DFT results

## Nb₃Se₅Cl₇ (No. 11)
HSEsol results
cell length a: 8.163 Å
unit-cell parameter b: 12.523 Å
cell length c: 8.263 Å
lattice parameter β: 110.21 degrees

## face-centered cubic rhodium
SCAN results
cell length a: 3.786 Å
measured: a = 3.8 Å (cubic close packed, electrolytically deposited)